First-principles data

Q: What does DFT (PBEsol) give for tetragonal Ag₄Cu₃ [I4/mmm]?
A: The formation energy is 0.04 eV per atom.